Simulation summary

DFT-PBE predicts that the (001) surface of Rb5H4Cl in I4/mmm (6.2 Å film) has a CBM depth below vacuum of 0.84 eV.
DFT (LDA) gives orthorhombic Ag2SO4(010) in Fddd (11.3 Å film) (remark: doubtful: it includes the strain energy of another functional's geometry) an E_surf of 0.63 J m⁻².
PBEsol+D3 predicts that a two-dimensional (2D) nanosheet of LiO4I in I4_1/a (5 layers) has an effective mass of electrons of 0.57 mₑ.
PET-OMat-S+D3(BJ) (machine-learned potential) predicts that β-Sn3N4 in P63/m has an elastic tensor component C44 of 9.44 GPa, a ν (Hill average) of 0.408, a theoretical Vickers hardness (Hv, empirical model) of 3.331 GPa, a vL (polycrystal) of 4.938 km s⁻¹, a vt (polycrystal) of 1.946 km s⁻¹ and a Debye temperature from elastic wave velocities of 256.4 K. In the lab, Sn3N4 (γ, spinel, Fd-3m) shows a Vickers hardness of 11 GPa.
r2SCAN+rVV10 predicts that fluorine at the oxygen position in calcite CaCO3 in R-3c (1 in 24) has a theoretical maximum gap around the Fermi energy of 4.521 eV and a theoretical E_LUMO − E_HOMO of 1.095 eV.
DFT-PBE predicts that a neutral native carbon interstitial in Hf2CO in R-3m (28-atom cell) has a mean density of states in a window of roughly ±0.4 eV centred on EF of 0.220 states/eV per atom.
DFT-PBE predicts that a two-dimensional (2D) nanosheet of Si4Ge2As3P3 has a formation energy per atom of -0.08 eV atom⁻¹.
DFT-PBEsol gives Ti2CN in P4/mmm (under +1% of biaxial strain in the (001) plane) a mean density of states in a window of roughly ±0.4 eV centred on EF of 0.308 states/eV per atom.
DFT-PBEsol predicts that Al2TaNbO8 in Cm has a cell volume per atom of 11.9 Å³ per atom.
DFT-PBEsol gives Hf3ZrCN in Amm2 a theoretical band gap of 0.00 eV.
DFT-PBEsol predicts that the (10-10) surface of wurtzite GaAs in P63mc (13.8 Å film) has a CBM depth below vacuum of 4.08 eV. As measured, GaAs (cubic, F-43m) has an electron affinity of 4.07 eV.
DFT-PBE gives MgMnGe(001) in P4/nmm (12.9 Å film) a work function of 3.02 eV.
PET-OMat-S (machine-learned potential) predicts that bismuth at the lead position (site 1 of 3) in PbGe in P3m1 (1 in 12) has a substitutional energy of 0.29 eV.
DFT-PBEsol gives ilmenite NaSbO3 in R-3 a unit cell dimension a of 5.335 Å, a unit cell dimension c of 16.02 Å, a D_calc of 4.863 g/cm³, a mean nearest-neighbour distance of 2.063 Å and an average distance d_avg from Na to the 6 nearest atoms of 2.439 Å. As measured, it has a = 5.33, c = 15.98 Å (E2_2 (ilmenite type)) and a density of 4.8 g/cm³ (powder, commercial grade, about 95% pure).
PET-OMat-S (machine-learned potential) predicts that In3AsSbP in Cmc2_1 has a cell volume per atom of 25.7 Å³ per atom.
DFT-PBEsol predicts that CeFeCoP2(100) in I-4m2 (7.5 Å film) (remark: doubtful) has a work function of 4.12 eV.
MEAM (force field) predicts that MnFe3 in R-3m has an isotropic shear modulus μ (Hill approximation) of 41.55 GPa, a VRH-averaged elastic modulus E of 114.9 GPa, an elastic tensor component C11 of 243.6 GPa, an elastic tensor component C12 of 132.2 GPa, an elastic tensor component C13 of 112.5 GPa and an elastic tensor component C33 of 263.5 GPa.
PET-OMat-S (machine-learned potential) predicts that a neutral indium monovacancy in β-tin-type InSb (32-atom cell, Sb-rich) has a formation enthalpy of 0.65 eV.
DFT-PBE predicts that ReRu3 in P6_3/mmc has a cell volume per atom of 14.0 Å³ per atom.
DFT (LDA) predicts that delta′-NbN in P6_3/mmc has a mean density of states in a window of roughly ±0.2 eV centred on EF of 0.204 states/eV per atom and a Fermi-surface average of vF of 4.723 10⁵ m/s.
PBE0 predicts that Al3InN4 in P-43m has a theoretical band gap of 4.50 eV.
DFT-PBEsol gives IrCu(11-20) in P-6m2 (6.6 Å film) an E_surf of 2.51 J m⁻².
WC gives P substituting for O in Si2N2O in Cmc21 (25% P) a total spin magnetic moment of the cell of 1 μ_B and a largest single-site spin moment (m_max) of 0.323 μ_B.
DFT (r2SCAN) gives SnPtS4 in P2/m a theoretical minimum vertical band gap of 1.295 eV.
PBE+D3(BJ) predicts that bismuth at the niobium position in WNbSe2Te2 in P3m1 (1 in 4) has a mean density of states in a window of roughly ±0.4 eV centred on EF of 0.378 states/eV per atom.
r2SCAN+D3(BJ) predicts that a sheet of Sn2SSe3 in P21/m (2 layers) has a theoretical minimum vertical band gap of 1.130 eV.
PBE+D3(BJ) predicts that ScSbSTe2 in R3m has a cell volume per atom of 26.5 Å³ per atom.
PET-MAD-S 1.6+D3(BJ) (machine-learned potential) gives ScInAl2N4 in R-3m (remark: without LO-TO splitting) a highest-frequency Γ mode without LO–TO splitting of 757 1/cm.
DFT-PBEsol gives ZrBe5 in R32 a mean density of states in a window of roughly ±0.4 eV centred on EF of 0.317 states/eV per atom.
DFT (r2SCAN) gives the neutral hydrogen interstitial in TiVO4 in P-42_1m (24-atom cell) a mean density of states in a window of roughly ±0.4 eV centred on EF of 0.274 states/eV per atom, a spin polarization near the Fermi level of 99.60 %, a total spin magnetic moment of the cell of 5 μ_B and a largest single-site spin moment (m_max) of 0.986 μ_B.
HSE06@PBE predicts that the (0001) surface of β-Ge3N4 in P63/m (6.2 Å film) has a CBM depth below vacuum of 4.92 eV.
rev-vdW-DF2 predicts that a two-dimensional (2D) nanosheet of HfS3 has a VBM depth below vacuum of 6.10 eV.